First-principles data

Crystal & Space group & Case & Functional & Remark & E$_{vac}$ − E$_{VBM}$ [eV] \\
\hline
triclinic UO$_{2}$(SO$_{4}$) & P$\bar{1}$ & (100) slab & r²SCAN+rVV10 & - & 8.65 \\
(10$\bar{1}$4) rhombohedral NaNdS$_{2}$ surface & R$\bar{3}$m & - & r²SCAN+rVV10 & 4f levels left out & 5.24 \\
(0001) hexagonal TlPa$_{3}$O$_{8}$ surface & P6$_{3}$/mmc & - & r²SCAN+rVV10 & - & 5.75 \\
Na2Ti5O10 & Cmcm & (001) surface & r2SCAN meta-GGA & - & 1.39 \\
(001) tetragonal AcOCl surface & P4/nmm & - & r2SCAN meta-GGA & - & 7.03 \\
(110) orthorhombic La$_{3}$InO$_{6}$ surface & Cmc2$_{1}$ & - & r2SCAN meta-GGA & - & 5.15 \\
(120) orthorhombic ordered Mg$_{0.4}$Zn$_{0.6}$O surface & Pna2$_{1}$ & - & r2SCAN meta-GGA & - & 6.28 \\
NdAgS2 & R-3m & (0001) surface & r²SCAN+rVV10 & 4f levels left out & 5.35 \\
(0001) trigonal Mn$_{13}$Ge$_{2}$I$_{24}$ surface & P$\bar{3}$1c & - & r²SCAN+U+rVV10 & - & 5.49 \\
(112) tetragonal Tl$_{2}$Cd$_{13}$Te$_{16}$ surface & P$\bar{4}$m2 & - & r²SCAN+rVV10 & - & 5.37 \\
Ca2PaN3 & C2/c & (13-3) surface & r2SCAN meta-GGA & - & 3.29 \\
rock-salt MgSe & Fm-3m & (100) surface & r2SCAN meta-GGA & - & 5.52 \\
(100) orthorhombic CaCoAlO$_{4}$ surface & Pnma & no spin & r2SCAN meta-GGA & - & 1.83 \\
(100) monoclinic AgAu$_{2}$Al$_{3}$O$_{6}$ surface & C2/m & - & r2SCAN meta-GGA & - & 4.68 \\
(001) orthorhombic K$_{2}$CuVSe$_{4}$ surface & Fddd & - & r²SCAN+rVV10 & - & 4.33 \\
Sr2BeAs2 & Pmmn & (011) surface & r²SCAN+rVV10 & - & 2.72 \\
(111) cubic Na$_{3}$LuF$_{6}$ surface & Ia$\bar{3}$ & - & r2SCAN meta-GGA & - & 7.53 \\
KLaO(CO3) & P-6m2 & (11-20) surface & DFT (PBEsol) & - & 4.48 \\
(001) monoclinic ordered In$_{0.5}$Al$_{0.5}$Se surface & C2/c & - & r²SCAN+rVV10 & - & 5.64 \\
(001) orthorhombic LiSr$_{2}$CuAs$_{2}$ surface & Pmmn & - & r²SCAN+rVV10 & - & 2.47 \\
(0001) trigonal Ba$_{8}$Ti$_{3}$Ta$_{4}$O$_{24}$ surface & P$\bar{3}$m1 & - & r2SCAN meta-GGA & - & 4.85 \\
Be4TeSe3 & P3m1 & (11-20) surface & r²SCAN+rVV10 & - & 5.35 \\
(100) tetragonal NaAlGeO$_{4}$ surface & I$\bar{4}$ & - & r2SCAN meta-GGA & - & 5.64 \\
(10$\bar{1}$0) trigonal Al$_{2}$S$_{3}$ surface & P31c & - & r²SCAN+rVV10 & - & 6.54 \\
(010) monoclinic Sr$_{4}$CuO$_{2}$(O$_{2}$)$_{3}$ surface & Cc & - & r²SCAN+U+rVV10 & - & 4.53 \\
(10$\bar{1}$0) hexagonal LaBr$_{3}$ surface & - & - & r²SCAN+rVV10 & - & 7.37 \\
(001) monoclinic TaReO$_{6}$ surface & P2$_{1}$ & - & r2SCAN meta-GGA & - & 7.71 \\
(0001) rhombohedral Ti$_{6}$PoS$_{14}$ surface & R$\bar{3}$ & - & r²SCAN+rVV10 & - & 6.42 \\
(110) tetragonal MgTiVO$_{4}$ surface & P4$_{1}$22 & - & r²SCAN+U & - & 3.41 \\
(010) monoclinic ZnTeO$_{4}$ surface & P2/c & - & r2SCAN meta-GGA & - & 7.91 \\
HgSnSCl2 & Cmcm & (130) surface & r2SCAN meta-GGA & - & 6.36 \\
(100) cubic Li$_{2}$NiMn$_{3}$O$_{8}$ surface & P4$_{3}$32 & - & r2SCAN meta-GGA & - & 5.46 \\